Crystal, Space group, Method, Lowest optical phonon at the zone centre (negative if imaginary) [cm⁻¹]
tetragonal BeCuGe₂As₄, No. 121, DFT (r2SCAN), 89.87